Calculated properties

ZrTa2WC4 [I-4m2] / LDA+SOC / density of electronic states g(E) within roughly 0.4 eV on either side of the Fermi level: 0.374 states/eV per atom
Sc2InGaN4 [Pmmm], neutral In vacancy, 32-atom cell / GGA-PBEsol / computed maximum bandgap in the neighbourhood of the Fermi energy: 0.505 eV / computed energy gap between occupied and unoccupied states: 0.000 eV
MgHgZn2TeSe3 [P1] / HSE / average nearest-neighbor distance around Se (CN = 4): 2.562 Å
Ti2RuNiGe2 [Pmn21] / GGA-PBEsol / Debye temperature from elastic wave velocities: 423.6 K
Ir3Cu2 [R-3m] / CHGNet 0.3.0 (machine-learned potential) / atomic volume: 13.8 Å³/atom
CuPtSb [Cmce], (001) face, film 6.4 angstroms in thickness / GGA-PBEsol / surface energy: 1.41 J m-2
MnFeCo2Ni4 [P-4m2], Mo substituting for Mn, 1 in 4 / GGA-PBEsol / ΔE_sub: -0.15 eV
Ca2LaZn2Ga2 [R-3m] / GGA-PBEsol / computed band gap: 0.00 eV
Hf4Ti8Bi3Sb [Cm] / PET-MAD-S 1.6 (machine-learned potential) / bulk modulus B0: 99 GPa
antiperovskite Sr3GeO [Pnma], (100) face, film 3.5 angstroms in thickness / HISS+SOC / EA: 2.24 eV
HfZrNb2Si2 [I4mm], (100) face, film 7.6 angstroms in thickness / LDA / computed band gap: 0.00 eV
SrZrPt2 [P4/mmm] / r²SCAN / a: 3.418 Å / c: 7.451 Å / calculated density: 10.85 g/cc / nearest-neighbor distance averaged over all atoms: 2.943 Å / minimum nearest-neighbour distance: 2.816 Å
HfNb2Se6 [C2/m], isolated sheet, 2-layer stack / rev-vdW-DF2 / work function φ: 5.28 eV
BaRh2Sn [P63/mmc], (10-10) face, film 7.9 angstroms in thickness / GGA-PBEsol / work function φ: 3.24 eV
CaScTiPt2 [I-4m2], (100) face, film 13.1 angstroms in thickness / HISS / work function φ: 3.28 eV
Ta2Mo5C3N4 [P-6m2] / r²SCAN / formation energy: -0.41 eV/atom